A C atom (in C2H7NSi; bonded to 3 H and N; one of 2 alike) of the adsorbed product of the step O-SiH(NMe2)2* + H → O-SiH(NMe2)* + HNMe2 (earlier: SiH(NMe2)3 binds at O-H and loses NMe2 as HNMe2) on α-cristobalite SiO2(101) with 4.9 single silanols per nm² (coverage 0.61 per nm²) was studied in r2SCAN ΔSCF on r2SCAN+rVV10 geometries (remark: not checked against measurements; the product may have lower forms), where its shift in carbon 1s binding energy from that of carbon bonded to 3 H and N in tris(dimethylamino)silane vapour equals 0.24 eV, its C 1s BE shift (initial-state only, vs. C bound to 3 H and N in (Me2N)3SiH gas) equals 0.89 eV and its final-state (screening) part of the C 1s shift (relative to C bonded to 3 H and N in gaseous SiH(NMe2)3) equals -0.65 eV.